TiV2CrC4 (titanium vanadium chromium carbide) in R3m, No. 160 by SevenNet-l3i5 (machine-learned potential) -> isotropic shear modulus μ (Hill approximation) 123.9 GPa, isotropic Young's modulus in the Voigt–Reuss–Hill (VRH) scheme 331.3 GPa, stiffness matrix element C11 500.0 GPa, stiffness matrix element C12 253.4 GPa, stiffness matrix element C13 260.3 GPa, stiffness matrix element C33 504.8 GPa
BaInSn4 intermetallic in Immm, No. 71 by PBEsol -> volume 29.5 A^3/atom
BaAl2TiO6 (barium aluminum titanium oxide) in R3, No. 146, ordered R3 structure with 67% unlike-atom pairs by MACE-MPA-0 (machine-learned potential) -> volume 13.9 A^3/atom
Ba2CoCuN2 (barium cobalt copper nitride) in Pmmm, No. 47 by PBEsol -> calculated band-gap energy 0.00 eV
Ni7AgIn4 intermetallic in Imm2, No. 44, P = 10 GPa by r2SCAN -> volume 13.5 A^3/atom
Ti8Ru3Ag intermetallic in P4/mmm, No. 123 by r2SCAN -> density of states within about 0.4 eV of the Fermi energy 0.851 states/eV per atom, isotropic shear modulus μ (Hill approximation) 78.71 GPa, isotropic Young's modulus in the Voigt–Reuss–Hill (VRH) scheme 201.8 GPa, stiffness matrix element C11 307.9 GPa, stiffness matrix element C12 78.93 GPa, stiffness matrix element C13 105.1 GPa
InTaNi2 intermetallic in P4/mmm, No. 123, at the lattice parameters of AlTaNi2 by PET-OMat-S (machine-learned potential) -> isotropic shear modulus μ (Hill approximation) 68.25 GPa, isotropic Young's modulus in the Voigt–Reuss–Hill (VRH) scheme 189.1 GPa, stiffness matrix element C11 311.0 GPa, stiffness matrix element C12 239.3 GPa, stiffness matrix element C13 264.2 GPa, stiffness matrix element C33 320.9 GPa
TiN (titanium nitride) in P-6m2, No. 187 by MACE-MPA-0 (machine-learned potential) -> ΔEf -1.47 eV atom⁻¹ [measured: TiN (rock-salt (B1), Fm-3m): formation enthalpy -338 kJ/mol (293 K)]
K4AuCuAsP in Cm, No. 8, P = 2 GPa by PBEsol -> volume 25.2 A^3/atom
ZnSc2SnO6 (zinc scandium tin oxide) in R3, No. 146 by r2SCAN -> volume 11.7 A^3/atom
Fe3N2 (iron nitride) in I4/mmm, No. 139, spin-paired calculation by r2SCAN -> lattice parameter a 2.787 Å, c lattice constant 11.27 Å, crystal density 7.421 g/cc, mean nearest-neighbor separation 1.843 Å
ZrWN2 (zirconium tungsten nitride) in P-6, No. 174, -3% biaxial strain parallel to (0001) by PBEsol -> density of states within about 0.4 eV of the Fermi energy 0.169 states/eV per atom, E_strain 41.68 meV atom⁻¹, mean in-plane stress (negative in compression) -19.47 GPa